DFT results

formula, space group, method, electron mass in the lightest direction [m_e], electron density of states mass [m_e], effective density of conduction states at 300 K [per cm³], hole mass [m_e], hole mass in the lightest direction [m_e], hole density of states mass [m_e]
La5 O7 Se6 V3, "Pmmn, orthorhombic", HSE, 8.2, 4.9, 2.7e+20, 12, 4.8, 4.2